ordered CdSn$_{0.5}$Si$_{0.5}$P$_{2}$ (#82), under biaxial strain of +1.2% in the (110) plane by hybrid DFT (HSE06) => calculated energy band gap 1.87 eV
LiCaSeCl (#160) by DFT (LDA) => calculated lowest direct band-gap energy E$_{dir}$ 2.869 eV
CoPb$_{2}$ (#140) by DFT (r2SCAN) => cell volume per atom 20.6 Å³/atom
ZrSe (#129) by HSE06+D3(BJ) => cell volume per atom 18.9 Å³/atom